Simulation summary

Al2SbAs (space group P-4m2) | LDA | average electron effective mass: 0.14 m0
YNi2B2C (space group I4/mmm), P = 15 GPa | r2SCAN | DOS within ~0.2 eV of EF: 0.431 states/eV per atom
Ca2Mn2N (space group P4/mmm), +1% biaxial strain in the (001) plane, other dimensions held | PBE (remark: doubtful: differences from other cells or methods may come from unequal k-meshes, smearings or other settings) | largest local spin magnetic moment μ_spin: 3.258 μ_B
CoAgZn2 (space group P4/mmm), under biaxial strain of +1% in the (001) plane, other dimensions fixed | PBE | lowest Γ-point phonon frequency excluding acoustic modes (imaginary reported as negative): 86.96 cm⁻¹
scheelite-type YVO4 (space group I41/a) | HSE06 | calculated VBM–CBM gap: 4.33 eV; vs expt.: YVO4 (I41/amd): band gap = 3.8 eV
Cd3Zn2S4Se (space group R3m) | PBE | formation energy per atom: -0.65 eV per atom
Mn2SbNbO7 (space group Ima2) | PBE+U | net magnetic moment μ: 0.00 μB per atom
Sr2ZrTiO6 (space group I4/m), -1.5% uniaxial strain along [110] | HSE06 | calculated lowest direct bandgap: 4.197 eV
cubic NaBH4 (space group F-43m) | CHGNet 0.3.0+D3(BJ) (machine-learned potential) | energy relative to the P42/nmc phase: 14.11 meV/atom
hexagonal close-packed Cd | AM05 | DOS within ~0.2 eV of EF: 0.223 states/eV per atom | average Fermi velocity: 13.35 10⁵ m/s
4H-Ge, biaxial ε∥ = -4.5%, (0001) plane | PBE | lowest Γ-point phonon frequency excluding acoustic modes (imaginary reported as negative): 42.58 cm⁻¹
lonsdaleite Si | r2SCAN | Debye temperature from elastic constants: 655.6 K; vs expt.: Si (Fd-3m): Debye temperature = 640 K
WAu (space group Pm-3m) | PBE | DOS within ~0.2 eV of EF: 1.264 states/eV per atom | average Fermi velocity: 3.680 10⁵ m/s
ZrHfO4 (space group P-4m2), -1% biaxial strain in the (001) plane | PBE | volume: 11.3 Å3/atom
ε-Cu3Sn (space group Pmmn), biaxial ε∥ = -1.5%, (001) plane | PET-OMAD-S (machine-learned potential) | strain energy Es: 3.103 meV/atom | mean biaxial stress (tension positive): -2.427 GPa
Ba2PbSnO6 (space group C2/m) | PBE | unit cell dimension a: 10.46 Å | lattice constant b: 6.030 Å | unit-cell parameter c: 6.089 Å | ρ: 7.399 g/cm³ | average nearest-neighbor distance: 2.239 Å | β (conventional cell): 125.5 deg
HfSSe, ultrathin sheet | PBEsol | hole conductivity effective mass (directional harmonic mean): 0.192 m0
Cd3SSeTe (space group Imm2), +2% biaxial strain in the (001) plane | PBE | strain energy Es: 2.830 meV/atom | mean biaxial stress (tension positive): 0.800 GPa
rock salt InP | PBE+D3(BJ) | DOS within ~0.2 eV of EF: 0.520 states/eV per atom | average Fermi velocity: 7.333 10⁵ m/s | modulus of rigidity (Hill average): 41.16 GPa | modulus of elasticity (Hill average): 106.1 GPa | E − EZB: 168.5 meV/atom; vs expt.: InP (F-43m): shear modulus = 33 GPa, Young's modulus = 89 GPa
MgZnSi2O6 (space group Pmc21) | SevenNet-l3i5+D3(BJ) (machine-learned potential) | lowest Γ-point phonon frequency excluding acoustic modes (imaginary reported as negative): 138.4 cm⁻¹
Bi5SbSe2Te7 (space group P3m1) | r2SCAN+D3(BJ) | volume: 33.2 Å3/atom
Sc7InN8 (space group C2/m) | PBE (remark: doubtful) | average electron effective mass: 0.28 m0
InGaO3 (space group R3c) | LDA (remark: doubtful: it includes the strain energy of another functional's geometry) | formation energy per atom: -1.99 eV per atom
Cu6GaBi (space group Pmm2) | r2SCAN | volume: 14.1 Å3/atom